According to PBE, a (11-20) slab of Li2TaSbO6 [R-3, #148] (7.8 Å film) has a mean nearest-neighbour distance of 1.929 Å, a film thickness t from the outermost nuclear positions of 7.479 Å and a shortest interatomic contact of 1.813 Å.

According to r²SCAN, Si substituting for Ga in In2GaAlSb4 [P-4m2] (1 in 4) has a calculated largest eigenvalue gap in the neighborhood of the Fermi level of 0.261 eV and a calculated energy gap between occupied and unoccupied states of 0.000 eV.

According to r²SCAN, Hf4ZrTi2IrSi8 [Pm, #6] has a ΔE_f of -0.74 eV/atom.

According to PBE+D3(BJ), a sheet of NbS2 [P63mc] (4 layers) has a D(E) averaged from about 0.2 eV below to about 0.2 eV above E_F of 0.569 states/eV per atom.

At the PBEsol level, a slab model of the (111) surface of molybdenum (about 10 Å thick, with W for the outermost Mo) shows a mean nearest-neighbour distance of 2.566 Å, an out-of-plane distance between the outermost atoms of 8.475 Å and a nearest-neighbour separation between a substitutional atom and the host film of 2.449 Å.

According to PBEsol, Sb replacing Cd (Sb(Cd)) (site 6 of 6) in Cd3SSe2 [P3m1, #156] (1 in 18) (remark: doubtful: the moment doesn't fit the electron count, so bands are partly filled on this k-mesh) has a M_tot per cell of 0.778 Bohr magnetons and a highest spin magnetic moment among all atomic sites of 0.164 Bohr magnetons.

According to WC, a (110) slab of TiVSi4 [F222, #22] (4.0 Å film) (remark: doubtful: it includes the strain energy of another functional's geometry) has an E_surf of 2.12 J m-2.

According to PBEsol, the neutral Al vacancy (V(Al)) (site 1 of 4) in Ti2WAl9 [P4/mmm, #123] (24-atom cell) has a mean outward relaxation of the nearest neighbours around the defect of -0.036 Å and a maximum host-atom displacement of 0.059 Å.

At the PBE level, Co replacing Fe (Co(Fe)) in ZFO [I41/amd, #141] (1 in 8) (remark: doubtful: the moment doesn't fit the electron count, so bands are partly filled on this k-mesh) shows a M_tot per cell of 4.588 Bohr magnetons and a highest spin magnetic moment among all atomic sites of 3.786 Bohr magnetons.

At the PBEsol level, HfZrGe2O8 [I-4, #82] (remark: doubtful) shows an orientationally averaged effective hole mass (harmonic average) of 1.431 m0.

According to LDA, WMoSeSTe2 [P3m1, #156] has a calculated largest eigenvalue gap in the neighborhood of the Fermi level of 0.492 eV and a calculated energy gap between occupied and unoccupied states of 0.492 eV.

According to LDA, ZrPtSi2 [Pmn21, #31] has a unit cell dimension a of 4.050 Å, a cell length b of 5.725 Å, a lattice parameter c of 5.272 Å, a density ρ of 9.305 g/cm^3, a mean nearest-neighbour distance of 2.562 Å and a shortest interatomic contact of 2.498 Å.

According to PBEsol, a (100) slab of Pb3SSeTe [I4mm, #107] (4.4 Å film) has an ionization potential (IP) of 4.87 eV.

At the LDA level, an isolated sheet of Ge2SeTe [Pmc21, #26] (2 layers) (remark: doubtful: the cells may differ in a second way, such as a distortion that only some of them made, so their differences needn't come from the stated change) shows an electron affinity χ of 3.92 eV.

According to WC, the (110) surface of zinc-blende AlP [F-43m] (17.5 Å film) has an electron affinity χ of 4.45 eV.

According to PBEsol, a neutral Ga-on-Sb antisite (Ga(Sb)) (site 5 of 5) in Ga5AlAsSb5 [Pmm2, #25] (24-atom cell) has a mean outward relaxation of the nearest neighbours around the defect of -0.135 Å and a maximum host-atom displacement of 0.138 Å.

According to PBE, the neutral O self-interstitial (O(i)) in BaCuB2O5 [C2, #5] (27-atom cell) has a calculated largest eigenvalue gap in the neighborhood of the Fermi level of 2.999 eV and a calculated energy gap between occupied and unoccupied states of 0.000 eV.

According to PBE, NaLiSc2Te4 [P4/mmm, #123] has a Voigt–Reuss–Hill shear modulus of 25.23 GPa, a Hill-averaged Young's modulus of 63.93 GPa, a stiffness matrix element C11 of 88.64 GPa, a stiffness matrix element C12 of 16.55 GPa, a stiffness matrix element C13 of 20.96 GPa and a stiffness matrix element C33 of 122.9 GPa.

According to PBE, a (001) slab of PdSbTe [P213, #198] (10.0 Å film) has a WF of 4.53 eV.

According to PBE, the (100) surface of θ-Al2O3 [C2/m] (11.6 Å film) has a mean nearest-neighbour distance of 1.800 Å, a film thickness t from the outermost nuclear positions of 9.709 Å and a shortest interatomic contact of 1.763 Å.

At the r²SCAN level, a (10-10) slab of Ag3In [P-3m1, #164] (5.2 Å film) shows an E_surf of 0.58 J m-2.

At the r²SCAN level, the neutral S vacancy (V(S)) in zirconium carbosulfide MAX phase (32-atom cell) shows a mean outward relaxation of the nearest neighbours around the defect of 0.006 Å and a maximum host-atom displacement of 0.026 Å.

According to PBE, vanadium replacing Si (site 2 of 3) in 6H-silicon carbide (1 in 24) has a unit cell dimension a of 3.101 Å, a lattice parameter c of 15.23 Å, an average distance from the dopant site to its 4 nearest neighbors of 1.965 Å and a volumetric strain based on volume per atom of 0.707 %.

According to PBEsol, a (100) slab of PtPdSi2 [Pmn21, #31] (5.3 Å film) has an E_surf of 1.65 J m-2.